Simulation summary

amorphous In-Zn oxide (In:Zn = 2:1), In atom (bonded to 5 O; 2.53 Å from the defect) at an O vacancy (charge +2; the missing O was bonded to 3 In; nearest metals In at 2.1 Å, In at 2.5 Å, In at 2.8 Å, Zn at 3.0 Å and Zn at 3.3 Å)
functional: DFT-r2SCAN
remark: such values missed their lab check, which had only other elements; a learned potential made the glass; includes a lasting rearrangement of the glass
¹¹⁵In quadrupole coupling C_Q (eQV_zz/h): 162 MHz
EFG tensor asymmetry: 0.44

amorphous In-Zn oxide (In:Zn = 5:1), In atom (neighbours O at 2.06, 2.18 and 2.18 Å; H at 1.71 Å; nearest metal In at 3.39 Å; 1.71 Å from the defect) at interstitial H (charge -1; as H on metal; nearest metals In at 1.7 Å, In at 2.5 Å, In at 3.1 Å, In at 3.3 Å and In at 3.4 Å)
functional: LAK on r²SCAN geometries
remark: such values missed their lab check, which had only other elements; a learned potential made the glass; usually not the lowest form at this charge; includes a lasting rearrangement of the glass
¹¹⁵In quadrupole coupling C_Q (eQV_zz/h): -470 MHz
EFG tensor asymmetry: 0.08